Computed values

When orthorhombic SnGeO4 (Pnc2, #30) (-1.5% biaxial strain in the (001) plane) is calculated with r2SCAN (remark: doubtful), the harmonic mean of the directional hole effective masses is 2.391 m0.
When trigonal LaLuY2O6 (P3m1, #156) (-0.75% biaxial strain in the (0001) plane) is calculated with rev-vdW-DF2 (remark: doubtful: it includes the strain energy of another functional's geometry), the strain-induced change in total energy is 0.669 meV atom⁻¹.
When tetragonal Fe2Co3Ni3 (P4mm, #99) (-1.5% uniaxial strain along [110]) is calculated with PBEsol, the total magnetic moment per atom is 1.45 μB/atom.
When Sc2CO (P-6m2) is calculated with PBE, the N(E) within ~0.2 eV of EF is 0.060 states/eV per atom.
When tetragonal AuCuSb (P4/nmm, #129) (on the lattice of AuCuAs) is calculated with PBEsol, the average nearest-neighbor distance ⟨dNN⟩ is 2.483 angstrom and the mean radius of the first coordination shell around the antimony site is 2.427 angstrom.
When monoclinic Ni3Sn2Bi2 (C2/m, #12) (+4.5% biaxial strain in the (001) plane) is calculated with PBEsol (remark: doubtful: the cell's symmetry or starting geometry may have kept it from a lower structure), the N(E) within ~0.2 eV of EF is 0.526 states/eV per atom, the strain-induced change in total energy is 29.56 meV atom⁻¹ and the mean biaxial stress (tension positive) is 5.230 GPa.
When C40 chromium disilicide (P6222, #180) (+3% uniaxial strain along [0001]) is calculated with PBE, the strain-induced change in total energy is 10.71 meV atom⁻¹ and the σ_uniaxial (tensile > 0) is 9.532 GPa.
We ran PBEsol on orthorhombic W2MoSi6 (C222, #21) (+1.5% biaxial strain in the (100) plane) and found that its softest optical mode frequency at q = 0 (negative if unstable) is 148.2 1/cm.
We ran PBE+D3(BJ) on monoclinic Sb4SeTe5 (Cm, #8) and found that its minimum distance from Sb to its nearest neighbors is 2.676 angstrom and its maximum first-shell Sb–neighbour separation r_max is 3.249 angstrom.
We ran RPBE on monoclinic InGaAlSb3 (Cm, #8) (started as Cm (form 2)) (remark: doubtful: it includes the strain energy of another functional's geometry) and found that its energy relative to the Cm phase (form 1) is -4.75 meV atom⁻¹.
When cubic TiCoMoAl (F-43m, #216) is calculated with LDA (VWN), the total magnetic moment per atom is 0.58 μB/atom.
We ran LDA on trigonal SnSi4C5 (P3m1, #156) and found that its calculated minimum direct band gap is 2.383 eV.